With optB88-vdW//rev-vdW-DF2, we obtain for cyclo[C(CHCH2)CHCHCHCH](ads) + O(ads) → cyclo[C(CHCH)CHCHCHCH](ads) + OH(ads) on Ru(10-11) (remark: the same calculation in rev-vdW-DF2 missed its lab check) an activation barrier from the separately adsorbed reactants of 1.43 eV.